Simulation summary

Q: What does r²SCAN ΔSCF on r²SCAN+rVV10 geometries give for a C atom (in C2H6N; bonded to 3 H and N; one of 2 alike) of the adsorbed product of the step Hf(NMe2)4 → Hf(NMe2)3* + NMe2* on bare W(110) slab (coverage 0.88 per nm²) (remark: not checked against measurements; the product may have lower forms)?
A: The core-level C 1s binding-energy shift (relative to C bonded to 3 H and N in gaseous Hf(NMe2)4, after adding the adsorbate-free surface's work function) is -0.71 eV, the initial-state part of the C 1s shift (relative to C bonded to 3 H and N in gaseous Hf(NMe2)4, after adding the adsorbate-free surface's work function) is 1.76 eV and the final-state (screening) part of the C 1s shift (relative to C bonded to 3 H and N in gaseous Hf(NMe2)4, after adding the adsorbate-free surface's work function) is -2.47 eV.

Task: estimate the DFT (r2SCAN) result for the bcc Ta(110) / MnP-type NiSi(010) junction (listed from the bottom up, matched at 11:3 surface cells, strained by up to 0.8%, each crystal's close-packed rows turned from the last one's by 7°) (remark: this method missed its lab check; an idealized interface; a lower structure may exist).
Answer: work of adhesion (between the lower Ta and the upper NiSi) 4.14 J/m²

Q: What does HSE06 + Boltzmann transport with a constant mean free path give for ullmannite-type PdSbSe (r2SCAN structure) (remark: the same calculation in r2SCAN missed its lab check; the mean Hall coefficient's sign depends on the scattering that is assumed)?
A: The ordinary weak-field Hall coefficient at 295 K (negative if electron-like) is 6.30 ×10⁻¹⁰ m³/C.

Q: What does PBEsol ΔSCF on r²SCAN+rVV10 geometries give for a surface Co atom (bonded to 9 Co, and to C and O of the adsorbate; 0.1 Å above the adsorbate-free surface's top heavy atom) beside intact adsorbed MeCHO on bare Co(0001) (coverage 1.19 per nm²) (remark: about the mean of a spin-split line)?
A: The core-level Co 2p3/2 binding-energy shift (relative to the substrate's own line) is -0.03 eV.

Q: What does HSE06-D3(BJ)//r²SCAN+rVV10 give for the reaction In* + PMe3(g) → In(PMe3)* at a top In atom (originally bonded to 6 F) on InF3(01-12) facet (1.17 nm² cell) (remark: not checked against measurements)?
A: The reaction energy of the ligand's uptake is -1.67 eV.

Task: estimate the r²SCAN+rVV10 result for the reaction O-H* + MoCl5 → O-MoCl4* + HCl at a full inhibitor layer of (tert-butyl)(dimethylamino)dimethylsilane (bound by SiMe2(tBu)(NMe2) + H* → SiC6H15* + C2H7N; 2.1 per nm²) on amorphous SiO2 with 4.1 OH/nm² (1.45 nm² cell) (remark: not checked against measurements; one patch of a glass that a learned potential made; the slab has a lower form).
Answer: transition-state energy (relative to the separated reactants) 0.59 eV, activation barrier (from the adsorbed state) 1.29 eV, shift of the transition-state energy by the inhibitor (inhibited less uninhibited surface, each at its best site) 1.00 eV, reaction energy (from the separated reactants to the adsorbed products) 0.32 eV and reaction energy (from the separated reactants to the separated products) -0.03 eV

Q: What does r²SCAN+rVV10 give for a freestanding (111)-oriented ZrO2 thin film 5 cation layers thick, cut from the ferroelectric orthorhombic Pca2_1 phase (polar axis c, 1×2 cell, with 1 × (O²⁻ added on the positive face and O²⁻ taken off on the negative face) per 92 Å² cell) (remark: not checked against measurements)?
A: The effective coordination number in cation layer 1 (counted from the polarization's positive face) is 5.4, the effective coordination number in cation layer 2 (counted from the polarization's positive face) is 6.8, the effective coordination number in cation layer 3 (counted from the polarization's positive face) is 6.8, the effective coordination number in cation layer 4 (counted from the polarization's positive face) is 6.7 and the effective coordination number in cation layer 5 (counted from the polarization's positive face) is 5.5.

Task: estimate the DD-PBE0 result for interstitial H in amorphous In-Ga-O with an In/Ga atomic ratio of 3/1 (180-atom sample no. 7, Fermi level at the conduction band minimum, against ½H2) (remark: a learned potential made the glass; the activation energy is too high, to judge by measurements).
Answer: lowest formation energy plus long-range migration barrier (charge +1) 0.31 eV

Task: estimate the RPBE ΔSCF on r²SCAN+rVV10 geometries result for an In atom (bonded to 6 N) of gaseous tris(N,N'-diisopropylformamidinato)indium (In(iPr-fmd)3) (isolated molecule) (remark: its lab check passed, but lacked some of these elements; its calibration, in a metal, may not carry over).
Answer: core-level In 3d5/2 binding energy (from the vacuum level, calibrated to one measured line) 449.07 eV

Q: What does HSE06 on r²SCAN+rVV10 geometries give for an antipolar Pbca Hf0.5Zr0.5O2 (100) slab in vacuum (6 cation layers) (indexed on a 10.0 × 5.2 × 5.1 Å cell, Hf and Zr in alternate planes, bare) (remark: not checked against measurements)?
A: The surface energy (mean of both faces) is 1.84 J/m2, the energy relative to the bulk monoclinic (P21/c) phase is 563.9 meV per cation, the energy of the crystal that it was cut from relative to the bulk monoclinic (P21/c) phase is 55.4 meV per cation and the magnitude of the difference between its faces' vacuum levels is 0.00 eV.

Q: What does rev-vdW-DF2 give for the splitting of surface-bound ZnCl into adsorbed zinc and chlorine atoms on Ni(111) (remark: this method puts whole depositions too far uphill)?
A: The reaction energy (each species adsorbed separately) is -0.23 eV.

Q: What does scalar-relativistic LDA give for an isolated neutral F–Xe atom pair (lowest electronic state found, relative to the separate atoms) (remark: not checked against measurements)?
A: The interaction energy (0.2 Å apart) is 8753.4 eV, the interaction energy (0.25 Å apart) is 5388.6 eV, the interaction energy (0.3 Å apart) is 3563.8 eV, the interaction energy (0.35 Å apart) is 2484.4 eV, the interaction energy (0.4 Å apart) is 1776.3 eV and the interaction energy (0.45 Å apart) is 1284.0 eV.

Q: What does ωB97X-D3(BJ) give for gaseous CHClBr2⁻ (doublet, in loosely held pieces, anion of: dibromochloromethane)?
A: The C-H distance is 1.098 Å, the C-Cl distance is 1.702 Å and the shortest C-Br distance is 1.865 Å.

Q: What does HISS give for an In dangling bond with two P and one O back bonds near the interface between HfO2 and In-terminated InP(001) (0.9 Å into the InP from interface 2, the lower cation-terminated (001) face of InP against HfO2, total charge 0, reaction: In• + H2 → In-H + H) (remark: one path at one site in one model; the dangling bond's spin starts on another atom; the released atom ends up bonded, not free; not checked against measurements)?
A: The forward barrier is 1.94 eV, the reverse barrier is 0.82 eV and the reaction energy (final less initial state) is 1.13 eV.

Q: What does r²SCAN+rVV10//rev-vdW-DF2 give for CH3N(CH2)CH2 on Al/Rh-terminated RhAl(110) (remark: the same calculation in rev-vdW-DF2 missed its lab check)?
A: The formation energy (against CH4(g), NH3(g) and H2(g)) is 2.83 eV.

Task: estimate the DFT (LDA) result for antipolar orthorhombic (Pbca) Hf0.5Zr0.5O2 with Mg on 6.25% of the cation sites and compensating vacancies on 3.12% of the O sites (stress-free, one quasi-random Hf15Zr15Mg2O62 cell) (remark: not checked against measurements).
Answer: energy relative to the polar Pca21 phase -12.0 meV per formula unit